{"formula": "180° domain wall on the (110) plane of Pca2_1 ZrO2", "case": "with the tetragonal pattern reversed and the polar layers in register", "xc": "r²SCAN+rVV10", "mean bond length of Zr (inside a domain) [Å]": 2.160, "mean bond length of Zr (at the wall) [Å]": 2.161, "mean bond length of Zr (at the moving wall's transition state) [Å]": 2.160}